DFT results

CaCu3O4 (Pm-3n, No. 223)
functional: BEEF-vdW
computed band gap Eg: 0.00 eV

Ti3NbCo2 (P4/mmm)
functional: PBEsol
computed band gap Eg: 0.00 eV

HfZrCSi (R3m)
functional: r²SCAN
computed band gap Eg: 0.00 eV

Nb2MoWO10 (P-4m2, No. 115)
functional: HSE06
computed band gap Eg: 0.00 eV

La5Ga2Sn (I4/mcm, No. 140)
functional: LDA
computed band gap Eg: 0.00 eV

Sr2NiTaO6 (Fm-3m, No. 225)
functional: PBEsol+SOC
computed band gap Eg: 0.00 eV

Ti5Si (Cmmm, No. 65), external pressure of 5 GPa
functional: LDA
computed band gap Eg: 0.00 eV

HfZrTiTe6 (Cm, No. 8), uniaxial [010] strain of +1%
functional: v2-sregTM
computed band gap Eg: 0.00 eV

CdMn3Se2Te2 (R3m, No. 160)
functional: HSE06
remark: not the ground state
computed band gap Eg: 0.92 eV

CsMoSeO6 (P312, No. 149)
functional: AM05+SOC
computed band gap Eg: 0.00 eV

Ba2Li6In (P-3m1, No. 164), uniaxial [0001] strain of +1.5%
functional: HSE06
computed band gap Eg: 0.00 eV

Sr3Cd2O5 (Immm, No. 71)
functional: HSE06
computed band gap Eg: 0.98 eV